Calculated properties

## CaAgAuSiTe3Se (P1)
WC results
remark: doubtful: it includes the strain energy of another functional's geometry
heat of formation: -0.36 eV/atom

## TeAsI (C2/m)
rev-vdW-DF2 results
heat of formation: -0.26 eV/atom

## Pd9CuSn2 (P4/mmm)
r²SCAN results
heat of formation: -0.33 eV/atom

## BiCs$_{6}$SbS$_{6}$ (R3m, No. 160)
PET-OMAD-S (machine-learned potential) results
heat of formation: -0.95 eV/atom

## PS$_{2}$ (P$\bar{3}$m1, No. 164)
DFT-LDA results
heat of formation: -0.24 eV/atom

## Ba$_{4}$GeTeIBr (Imma, No. 74), Imma chemical order, 50% hetero-pairs
SevenNet-l3i5 (machine-learned potential) results
heat of formation: -1.49 eV/atom

## Mn$_{2}$Cr$_{4}$CAs (P$\bar{3}$m1, No. 164)
PET-OMat-S (machine-learned potential) results
heat of formation: 0.15 eV/atom

## ordered Zn$_{0.5}$Hg$_{0.5}$Se (P$\bar{4}$m2, No. 115)
PET-OMat-S (machine-learned potential) results
heat of formation: -0.43 eV/atom

## HgGe$_{2}$SnTe$_{4}$ (Cmmm, No. 65)
GGA-PBEsol results
heat of formation: -0.12 eV/atom

## AlHg$_{4}$Hf$_{5}$ (P4/mmm, No. 123)
PBEsol+SOC results
heat of formation: -0.27 eV/atom

## CuCaSb (P6$_{3}$/mmc, No. 194)
WC results
remark: doubtful: it includes the strain energy of another functional's geometry
heat of formation: -0.70 eV/atom

## TaTi6 (I4/mmm)
HSE results
heat of formation: 0.17 eV/atom

## ZnPd$_{2}$MgSr (I$\bar{4}$m2, No. 119)
HSE results
heat of formation: -0.66 eV/atom

## V$_{3}$ZrS$_{5}$Te$_{3}$ (P3m1, No. 156)
MACE-MPA-0 (machine-learned potential) results
remark: doubtful: it includes the strain energy of another functional's geometry
heat of formation: -0.72 eV/atom

## PtCr$_{2}$WP (P4/mmm, No. 123)
MACE-MPA-0 (machine-learned potential) results
heat of formation: 0.44 eV/atom

## Au$_{8}$TaHf$_{3}$ (Immm, No. 71)
DFT-LDA results
remark: doubtful: it includes the strain energy of another functional's geometry
heat of formation: -0.41 eV/atom

## Al$_{4}$Ga$_{3}$As$_{6}$Sb (Imm2, No. 44)
r²SCAN+rVV10 results
remark: doubtful: it includes the strain energy of another functional's geometry
heat of formation: -0.47 eV/atom

## Li2Se2SbPS2 (Pm)
GGA-PBEsol results
heat of formation: -0.62 eV/atom

## NbW$_{3}$Se$_{8}$ (P$\bar{6}$m2, No. 187)
PET-OMat-S (machine-learned potential) results
remark: doubtful: it includes the strain energy of another functional's geometry
heat of formation: -0.60 eV/atom

## MnSr$_{3}$O (Pm$\bar{3}$m, No. 221)
r²SCAN+rVV10 results
heat of formation: -1.03 eV/atom

## YS$_{2}$ (yttrium disulfide) (P2$_{1}$/c, No. 14)
PET-OMat-S (machine-learned potential) results
heat of formation: -1.74 eV/atom

## AlBNP (P3m1, No. 156)
PET-MAD-S 1.6 (machine-learned potential) results
heat of formation: -0.63 eV/atom

## ordered Sc$_{0.5}$Ga$_{0.5}$N (R$\bar{3}$m, No. 166)
RPA@r²SCAN results
heat of formation: -1.10 eV/atom

## BaGeF (R$\bar{3}$m, No. 166)
PET-MAD-S 1.6 (machine-learned potential) results
heat of formation: -2.38 eV/atom